First-principles data

Ga impurity at the Σ9 (221)[1-10] symmetric tilt grain boundary in face-centered cubic Ag, site of lowest segregation energy, one solute atom per 0.76 nm² / r²SCAN / r_min(Ga–Ag) measured from the solute: 2.63 angstrom / Bader charge of the gallium solute: 0.27 e / site volume of the Ga solute from Voronoi tessellation: 16.8 Å^3